First-principles data

Q: What does HSE06, on the structure from r2SCAN+U, of the electrons alone, at long wavelengths give for Ca5 Cu1 O6 [C2/m]?
A: The Δn is 0.041 and the refraction index is 1.923.

Q: What does HSE06, of the electrons alone, at long wavelengths give for zinc antimonite [P4_2/mbc]?
A: The Δn is 0.087 and the refraction index is 2.043.